Calculated properties

GGA-PBE predicts that SnSi2 [I-4m2] has a bulk elastic modulus of 64 GPa. GGA-PBE gives PbZrO3 [Pm-3m] (on the lattice of PbTiO3) a bulk elastic modulus of 301 GPa. In the lab, PbZrO3 (orthorhombic (I), Pbam) shows a bulk modulus of 154 GPa (Birch-Murnaghan fit with K' fixed at 4, high-pressure X-ray diffraction). PET-OMat-S (machine-learned potential) predicts that ZrTiNb2N4 [R3m] has a bulk elastic modulus of 260 GPa. MACE-MPA-0 (machine-learned potential) gives Zn4SnSiO8 [I-4] a bulk elastic modulus of 110 GPa. MACE-MPA-0 (machine-learned potential) gives ScCu2InO4 (scandium copper indium oxide) [No. 164] a bulk elastic modulus of 123 GPa. GGA-PBE gives Al3PAs2 [No. 9] a bulk elastic modulus of 72 GPa. GGA-PBE gives w-boron nitride [No. 186] a bulk elastic modulus of 372 GPa. Measurements on BN (P63mc) find a bulk modulus of 400 GPa (wurtzite, 300 K). GGA-PBEsol gives the Mo-Pd compound Mo3Pd [No. 221] (in the Mo3Ni lattice) a bulk elastic modulus of 354 GPa. PBE+SOC predicts that TiPtSi (titanium platinum silicide) [No. 216] (in the TiNiSi lattice) has a bulk elastic modulus of 326 GPa. GGA-PBE predicts that TaTiSi2 (tantalum titanium silicide) [No. 65] has a bulk elastic modulus of 153 GPa. GGA-PBE predicts that Sc2YN3 (scandium yttrium nitride) [No. 71] has a bulk elastic modulus of 181 GPa. PET-OMAD-S+D3(BJ) (machine-learned potential) gives CdI2-type tin(IV) selenide a bulk elastic modulus of 50 GPa.